{"compound": "MgAl2SnO6", "space_group": "R3", "method": "DFT-r2SCAN", "formation energy from the elements [eV per atom]": -2.82}
{"compound": "MnP-type PdSi", "space_group": "Pnma", "system": "at 3 GPa", "method": "HSE12", "density of states within about 0.2 eV of the Fermi energy [states/eV per atom]": 0.174}
{"compound": "orthorhombic MgHg3Se3Te", "space_group": "Amm2", "method": "DFT-PBEsol", "compression modulus [GPa]": 47}
{"compound": "tetragonal Mn2IrCo2PtAl2", "space_group": "P-4m2", "method": "DFT-r2SCAN", "density of states within about 0.2 eV of the Fermi energy [states/eV per atom]": 0.340, "spin polarisation in the vicinity of the Fermi level [%]": 48.18, "Hill shear modulus [GPa]": 95.25, "E_Hill [GPa]": 245.2, "elastic stiffness constant C11 [GPa]": 348.2, "elastic stiffness constant C12 [GPa]": 73.13}
{"compound": "orthorhombic HfIrPd", "space_group": "Cmcm", "method": "DFT-r2SCAN", "compression modulus [GPa]": 209}
{"compound": "trigonal PtGe2SSe2", "space_group": "P3m1", "method": "DFT-PBEsol", "remark": "without LO-TO splitting", "highest optical phonon frequency at Γ [1/cm]": 244}
{"compound": "monoclinic HfZrSeO5", "space_group": "Pm", "method": "DD-r2SCANH", "computed bandgap energy [eV]": 2.25}
{"compound": "hexagonal U2Fe3Si", "space_group": "P6_3/mmc", "method": "DFT (LDA)", "remark": "doubtful: it includes the strain energy of another functional's geometry", "formation energy from the elements [eV per atom]": -0.49}